Calculated properties

At the LDA level, Si$_{8}$C$_{7}$Ge (Pm) shows a density of states within about 0.4 eV of the Fermi level of 0.077 states/eV per atom.
According to PBEsol, the (001) facet of CrB-type CaSi (9.7 Å film) has a mean distance to the nearest neighbour of 2.725 Å, a distance between the film's outermost nuclei of 8.172 Å and a shortest distance between two atoms of 2.363 Å.
At the LDA level, a 2D sheet of Sb$_{2}$S$_{3}$ shows a lattice constant a of 3.788 Å, a lattice constant b of 10.63 Å, a mean distance to the nearest neighbour of 2.505 Å, a height between the outermost atoms of 4.936 Å and a mean distance from S to its 3 nearest neighbours of 2.668 Å.
At the PBEsol level, the (0001) facet of Fe$_{2}$O$_{3}$ (R$\bar{3}$c) (8.8 Å film) shows a surface energy of 1.4 J/m². Experiment gives Fe2O3 (haematite, R-3c) a mean surface energy of 1.357 J/m² (surface free energy in vacuo).